At the rev-vdW-DF2 level, the reaction Ru(dmpd)* + O* → Ru(CH3C(CH)CHC(CH2)CH3)* + OH* on Ru(0001) (dmpd: 2,4-dimethylpentadienyl) (remark: this method missed its lab check) shows an activation barrier with respect to the separately adsorbed reactants of 1.88 eV.
At the optB88-vdW//rev-vdW-DF2 level, the reaction MoCl2* + H* → MoCl* + HCl* on Mo(111) (remark: the same calculation in rev-vdW-DF2 missed its lab check; only an estimate, as no saddle converged; a reactant or product has no intact minimum) shows an activation barrier with respect to the separately adsorbed reactants of 3.17 eV.